{"formula": "Nb₂NiSi₂", "sg": "Immm", "xc": "r2SCAN meta-GGA", "elastic modulus c44 [GPa]": 163, "elastic modulus c55 [GPa]": 123, "elastic modulus c66 [GPa]": 147}
{"formula": "PaFe₄P₁₂", "sg": "Im-3", "xc": "r2SCAN meta-GGA", "Pa 6d electron count per atom (filled states)": 2.9, "Pa 6d-band center vs. VBM (occupied states) [eV]": -6.12, "Pa 5f electron count per atom (filled states)": 2.1, "Pa 5f-band center vs. VBM (occupied states) [eV]": -1.67, "Fe 3d electron count per atom (filled states)": 7.1, "Fe 3d-band center vs. VBM (occupied states) [eV]": -2.46}